Computed values

[r²SCAN+rVV10, for its lowest face] orthorhombic Y2CuGe4 (space group #38): surface energy = 1.15 J/m², work function = 4.33 eV
[r²SCAN, for its lowest face] tetragonal Hf2MnZn (space group #123): surface energy = 1.79 J/m², work function = 3.91 eV